DFT results

When Rh(CO)$_2$* → Rh(CO)* + CO* on Si-terminated RhSi(011) (MnP-type, b < a < c) is calculated with harmonic transition-state theory on rev-vdW-DF2 (remark: this method missed its lab check on barriers), the log10 of the forward rate constant in s⁻¹ (200 °C) is 2.6, the log10 of the forward rate constant in s⁻¹ (300 °C) is 4.4, the log10 of the forward rate constant in s⁻¹ (400 °C) is 5.6 and the log10 of the backward rate constant in s⁻¹ (300 °C, per site at unit coverages) is 9.6.

We ran HSE06 at r2SCAN's lattice on the N$_\text{O}$–V$_\text{O}$ complex in zincite (ZnO) (charge state -1, Cs symmetry) and found that its mean distance from N to 4 Zn neighbours (for the defect's N) is 1.917 Å.

We ran a collision-limit estimate on ωB97M-V//PBE0-D3(BJ) on the gas-phase reaction Si(NMe2)3(SH) → Si(NMe2)3 + SH (remark: not checked against measurements) and found that its log10 of an upper bound on the high-pressure rate constant in s⁻¹ (200 °C) is -26.3, its log10 of an upper bound on the high-pressure rate constant in s⁻¹ (300 °C) is -18.5 and its log10 of an upper bound on the high-pressure rate constant in s⁻¹ (400 °C) is -13.1.

We ran r2SCAN-D4//ωB97X-D3(BJ) on the reactant complex of the gas-phase oxidative addition CoCp(CO) + SiH2Cl2 → CoH(SiHCl2)Cp(CO) (triplet multiplicity) (remark: not checked against measurements) and found that its enthalpy at 298 K relative to the separated reactants is -12.1 kJ/mol.

We ran r2SCAN+rVV10 on a 6-atom Cu cluster on Si(110), with one H on each top Si atom (lowest form found, unreacted with the surface) (remark: this method missed its lab check; a larger cell may hold a lower, longer shape; rests on an intact structure that is metastable against reacting with the surface) and found that its binding energy per atom against isolated adatoms (positive if bound) is 0.82 eV, its energy to detach one atom as an isolated adatom is 1.96 eV, its energy per atom relative to the bulk metal is 1.52 eV, its binding energy per atom against free atoms (positive if bound) is 2.61 eV, its energy to split into adsorbed clusters of 4 and 2 atoms is 1.68 eV and its energy to split into adsorbed clusters of 3 and 3 atoms is 2.60 eV.

When the reaction Ti(NMe2)4 → C8H23N4Ti* + H* (by C-H scission; Ti(NMe2)4 = tetrakis(dimethylamido)titanium) at a full inhibitor layer of butanethiol (bound by BuSH → C4H9S* + ½ H2; 5.7 per nm²), less one molecule per cell, on clean (0001) facet of Ru (1.57 nm² surface unit cell) is calculated with rev-vdW-DF2//r2SCAN+rVV10 (remark: not checked against measurements; an unconfirmed saddle), the transition-state energy (relative to the separated reactants) is 1.88 eV, the activation barrier (from the adsorbed state) is 2.44 eV and the shift of the transition-state energy by the inhibitor (inhibited less uninhibited surface, each at its best site) is 4.53 eV.

We ran r2SCAN+rVV10 on wurtzite GaN with Ca on 4.17% of the cation sites and Si on 4.17% of the cation sites (stress-free, one quasi-random Ga44Ca2Si2N48 cell, single domain) (remark: not checked against measurements) and found that its piezoelectric constant e33 is 0.81 C/m², its piezoelectric constant e31 is -0.44 C/m², its piezoelectric constant e15 is -0.33 C/m² and its piezoelectric constant e31,f of a clamped film is -0.66 C/m².

We ran transition-state theory on ωB97M-V//r2SCAN+rVV10 on the reaction Hf(OtBu)4 → Hf(OtBu)3* + OtBu* (Hf(OtBu)4 = tetrakis(tert-butoxo)hafnium) on amorphous TiO$_2$ with 4.1 OH/nm² (surface cell area 1.46 nm², p = 10 Pa) (remark: r2SCAN+rVV10 missed its lab check on sticking probabilities; crowded by its periodic images; one patch of a glass that a learned potential made; the product can fall back, so it assumes a further step that takes 1 s; the product is barely a minimum) and found that its log10 of the net rate per site in s⁻¹, ignoring competing reactions (150 °C) is -4.3, its log10 of the net rate per site in s⁻¹, ignoring competing reactions (250 °C) is -3.3, its log10 of the net rate per site in s⁻¹, ignoring competing reactions (350 °C) is -2.6 and its log10 of the net rate per site in s⁻¹, ignoring competing reactions (450 °C) is -3.0.

When an In atom (neighbours O at 2.05, 2.13, 2.13, 2.19 and 2.22 Å; nearest metal In at 3.06 Å; 4.76 Å from the defect) at an O vacancy (charge +1; the missing O was bonded to 1 In and 2 Ga; nearest metals In at 2.1 Å, Ga at 2.2 Å, Ga at 2.4 Å, Ga at 3.2 Å and In at 3.8 Å) in non-crystalline In–Ga–Zn oxide with [In]:[Ga]:[Zn] = 3:2:1 is calculated with HSE06 on r2SCAN geometries (remark: a learned potential made the glass; this form is never the stable one in HSE06), the net s spin on the atom (in its PAW sphere) is 0.002 electrons, the net p spin on the atom (in its PAW sphere) is 0.001 electrons and the net d spin on the atom (in its PAW sphere) is 0.000 electrons.

When Al,Nb-codoped polar orthorhombic HfO$_2$ (Pca2₁) with 12.5% Al and 12.5% Nb on the cation sites (fully relaxed (zero stress), one Hf$_{24}$Al$_4$Nb$_4$O$_{64}$ SQS realization, single ferroelectric domain, Voigt axes 1 ∥ long lattice vector and 3 ∥ P counted from fluorite) is calculated with r2SCAN+rVV10 (remark: not checked against measurements), the elastic constant C44 is 78 GPa, the elastic constant C55 is 48 GPa and the elastic constant C66 is 97 GPa.

We ran r²SCAN on a Ga vacancy with added 3 H near the interface of amorphous Al2O3 on amorphous InGaZnO4 (0.4 Å into the amorphous InGaZnO4 from interface 1) (remark: one site in one model; one charge is only metastable; the same calculation in HSE06 missed its lab check) and found that its transition level above valence band of amorphous InGaZnO4 (+1/0) is -0.13 eV.

We ran RPBE on rescaled r2SCAN geometries on a freestanding nanowire (growth direction [100], diameter 0.43 nm) of Rh in Fm$\bar{3}$m (4 atoms per unit cell, T = 300 K, transport along the wire axis) (remark: not checked against measurements) and found that its ballistic conductance (Fermi level shifted by -0.2 eV) is 3.68 G₀, its ballistic conductance (Fermi level shifted by -0.1 eV) is 3.23 G₀, its ballistic conductance (Fermi level shifted by +0.1 eV) is 3.70 G₀ and its ballistic conductance (Fermi level shifted by +0.2 eV) is 2.74 G₀.